Computed values

triclinic Ag$_5$In$_4$ (P$\bar{1}$) by DFT-r2SCAN -> elastic constant (C45) -0.2 GPa, elastic constant (C46) -1.0 GPa, elastic constant (C56) -10.4 GPa
monoclinic La$_2$MgNbO$_6$ (P2$_1$/c) by DFT-r2SCAN -> elastic constant (C46) 0.4 GPa